When GaAl4P5 (I-4m2) is calculated with DFT-HSE06, the computed energy band gap is 2.33 eV.
When gallium aluminum arsenide (Ga5AlAs6) (Cm) ((001) biaxial strain, ε = -0.5%) is calculated with HSE06@PBE, the computed energy band gap is 1.38 eV.
When copper silver chloride (CuAgCl2) (P-4m2) is calculated with AM05, the computed energy band gap is 0.43 eV.
When Nb3RuCN2 (I4mm) (at 2 GPa) is calculated with PW91, the computed energy band gap is 0.00 eV.
We ran DFT-PBE on ruthenium molybdenum sulfide (RuMoS5) (I4mm) and found that its computed energy band gap is 0.00 eV.
When ordered Mo2Se0.5S0.5 (P3m1) (in the unit cell of Bi4SeS) is calculated with rev-vdW-DF2, the computed energy band gap is 0.00 eV.
When Ti3MoRuCo (P4mm) (-0.5% biaxial strain in the (001) plane) is calculated with RPBE, the computed energy band gap is 0.00 eV.
We ran DFT-HSE06 on hafnium zirconium selenide (Hf2ZrSe6) (P-31m) (at a pressure of 3 GPa) and found that its computed energy band gap is 0.37 eV.